Simulation summary

According to DFT (PBEsol), Si(Al) (5-fold site) in Al3Zn4MgCa2 (C222) (1/9 substitution) has an a-axis lattice constant of 5.926 Å, a unit cell dimension b of 5.943 Å, a length of lattice vector c of 11.07 Å, an avg. dopant–NN distance (5 neighbors) of 2.478 Å and a volume change per atom of -0.873 %. According to DFT (PBEsol), Zn(Sn) in SnCoRhTi (F-43m) (1/8 substitution) (remark: not the ground state) has an average DOS within approximately ±0.4 eV of the Fermi level of 0.704 states/eV per atom, a spin polarization near E_F of -3.52 %, a total magnetization of the cell of 12.95 μ_B and a largest local magnetic moment (spin contribution) of 1.229 μ_B.